Calculated properties

Formula; System; Theory; Remark; Core-level Hf 4f7/2 binding energy (from the vacuum level of the adsorbate-free surface, calibrated to one measured line) [eV]
clean m-HfO2(001); "surface Hf atom (bonded to 4 O, and to O and F of the adsorbate; 0.8 Å below the adsorbate-free surface's top heavy atom) beside intact adsorbed hexafluoroacetylacetone (enol), coverage 0.95 per nm²"; HSE06 ΔSCF on r2SCAN+rVV10 geometries; "its lab check passed, but had no case like this; the surface is metastable, as it has a lower form; its calibration, in a metal, may not carry over; at best metastable, as a reacted form is lower; a bond of the surface opens; less sure for a transition metal in a compound"; 22.45